a shorted BaTiO₃-based FeCAP (P4mm phase, (001) orientation) with Pt(001) electrodes (17 cation planes thick, ending in TiO2, fcc Pt strained to fit the film, abrupt single-domain model, with Al in place of all the outermost cations at its top interface, polarized toward the top interface, reached by spontaneous reversal from the opposite polarity, at the interface that the polarization points away from) was studied in r2SCAN+rVV10 (remark: not checked against measurements), where its O(film)–Pt(electrode) contacts per unit interface area equals 12.7 per nm², its shortest O(film)–Pt(electrode) distance equals 2.11 angstrom, its average O(film)–Pt(electrode) contact distance equals 2.11 angstrom, its Ti(film)–Pt(electrode) contacts per unit interface area equals 25.4 per nm², its shortest Ti(film)–Pt(electrode) distance equals 2.92 angstrom and its average Ti(film)–Pt(electrode) contact distance equals 2.92 angstrom.
Within PBEsol, the band of the Ge-P stretch of PH2 bonded to Ge (one mode per cell) at the reacting site after the step PH3(g) → PH2* + H* (at two bonded surface atoms (bare Ge and bare Ge)) on Si(110) covered with hydrogen except at the reacting site (1.3 nm² supercell) (remark: the product may have lower forms) is found to have a d_avg of the bonds involved in the stretching mode of 2.342 angstrom.
Within HSE06 on r2SCAN geometries, an O atom (bonded to 1 In and 2 Ga; 3.19 Å from the defect) at an O vacancy holding one H (charge -1; as H on metal; the missing O was bonded to 1 In and 2 Ga; nearest metals Ga at 1.4 Å, Ga at 1.6 Å, In at 2.4 Å, Ga at 2.8 Å and Ga at 3.4 Å) in indium gallium oxide (amorphous, 1 In per 5 Ga) (remark: such values missed their lab check; a learned potential made the glass; metals trap two of the electrons, and in HSE06 such forms are almost never as stable as charge +1) is found to have a ¹⁷O quadrupolar coupling constant C_Q of 6.00 MHz.
Within RPBE on rescaled PBEsol geometries, the (5 3 -1) surface of Ir (Fm-3m) (unreconstructed, vicinal to (110)) (remark: not checked against measurements) is found to have a work function Φ of 4.87 eV.
An H atom (of a hydroxyl; nearest O at 0.975 and 2.15 Å; its O has Ga at 1.89 Å (which has 4 O), In at 2.23 Å (6 O)) at interstitial H (charge +1; as a hydroxyl; nearest metals Ga at 2.5 Å, In at 2.7 Å, In at 3.0 Å, Zn at 3.0 Å and Ga at 3.1 Å) in amorphous indium gallium zinc oxide with an atomic ratio of In:Ga:Zn = 1:2:1 was studied in HSE06 on r2SCAN geometries (remark: such values missed their lab check, which had only other elements; a learned potential made the glass), where its ²H quadrupole coupling constant C_Q equals 0.268 MHz and its EFG tensor asymmetry equals 0.08.
Within r2SCAN+rVV10, a free-standing (100) film of 2 cation layers cut from α-PbO2-type (Pbcn) GeO2 (indexed on a 4.3 × 5.3 × 4.8 Å cell, bare) (remark: not checked against measurements; the film left that phase as it relaxed, and what it became depends on the search; the k-mesh can miss a band edge) is found to have a mean ionization potential (IP) of the top and bottom surfaces of 8.48 eV, an electron affinity averaged over both surfaces of 5.74 eV and a theoretical band gap (counting any surface states) of 2.74 eV.
Si₃H₈* → SiH₃SiH₂SiH₂* + H* on tetragonal MoSi₂(112), Si-terminated, 2.4 (CH₃)₃CN nm⁻² precoverage (1.65 nm² surface supercell) was studied in RPBE//rev-vdW-DF2 (remark: not checked against measurements), where its reaction energy at infinite separation of the adsorbed species equals -0.26 eV.
Interstitial C at the perfect 60° dislocation in cubic C (carbon) (Fd-3m) (Burgers vector 1/2⟨110⟩, line along ⟨110⟩, glide plane (111), core structure: glide set, with a 5/7 ring and its core atoms paired along the line, one defect per 10.1 Å of line) was studied in r2SCAN (remark: not checked against measurements), where its charge transition level ε(+1/0) at the dislocation core, relative to the bulk VBM equals 0.40 eV, its charge transition level ε(0/-1) at the dislocation core, relative to the bulk VBM equals 2.55 eV, its ε(+1/0) − E_VBM in the bulk equals 0.61 eV and its ε(0/-1) − E_VBM in the bulk equals 3.69 eV.
Within rev-vdW-DF2, gaseous MnC8H28N2Si4 in the saturated vapor over solid Mn2(C4H14NSi2)4 (C4H14NSi2 has SMILES C[SiH](C)[N-][SiH](C)C) (molecular crystal, space group P-1, 1 formula unit per primitive cell) (remark: this method missed its lab check on differences between like compounds; melting and decomposition are ignored; this method overstates metal-organics' vapor pressures, on average over tenfold; the crystal's bond lengths may be wrong, to judge by measurements; a very soft mode may overstate the entropy and pressure; this functional's sublimation energies depend on the pseudopotentials) is found to have a vapour-phase mole fraction at the temperature where the vapour pressure reaches 1 Torr of 0.19.
An N atom (bonded to 4 Ga at 1.92 to 1.97 Å; 3.2 Å from the defect's centre; 3.5 Å into the GaN from the interface at the N face (000-1) of GaN) at an N vacancy (charge -1; 3.6 Å into the GaN from the interface at the N face (000-1) of GaN) in a stack of Al₀.₂₅Ga₀.₇₅N grown pseudomorphically on GaN(0001) was studied in PBEsol ΔSCF on HSE06 geometries (remark: atoms' shifts narrowly missed their lab check; one small model of the interface; the alloy is an ordered stand-in), where its defect-induced shift in the N 1s binding energy of the same atom equals -0.57 eV, its initial-state component of the N 1s CLS vs. the same atom in the defect-free cell equals -0.44 eV and its ΔEB^final(N 1s), screening term only, vs. the same atom without the defect equals -0.13 eV.
The Ga(Mg)–Ti(Mg) center in cubic MgO (magnesium oxide) (Fm-3m) (charge 0, spin 1/2, about C2v symmetry, nucleus: O with 1 Ga at 2.08 Å and 5 Mg at 2.12 to 2.15 Å, 4.35 Å from the atom with the most spin, mean of 2 alike) was studied in r2SCAN on HSE06 geometries (remark: this charge is never the stable one; in a test radical the isotropic part was over 25% off the all-electron value), where its ¹⁷O Fermi contact term equals 16.3 MHz and its anisotropic ¹⁷O hyperfine coupling constant b (A∥ = a + 2b) equals 1.71 MHz.
An N atom (bonded to 2 H and N, and to Ga of the surface; donating an H bond to N; one of 2 alike) of intact adsorbed N2H4 on bare GaN (10-10) substrate (adsorbed at an areal density of 1.01/nm²) was studied in PBEsol ΔSCF on r2SCAN+rVV10 geometries (remark: not checked against measurements), where its chemical shift ΔEb of the nitrogen 1s binding energy relative to nitrogen bonded to 2 hydrogen atoms and to nitrogen in N₂H₄ vapour equals 0.43 eV.